Computed values

At the r2SCAN level, PdSc6P2Se3 (#12) shows a colour CIELAB (L*) of 61, a colour CIELAB (a*) of -1, a colour CIELAB (b*) of -6 and a colour CIELAB (C*) of 6. According to r²SCAN+rVV10, BiAg2CaSb (#129) has a states at the Fermi level of 0.21 per eV per atom.